{"compound": "BaAg2 intermetallic", "space_group": "P6/mmm", "method": "DFT-PBEsol", "unit-cell parameter a [angstrom]": 4.796, "lattice parameter c [angstrom]": 4.259}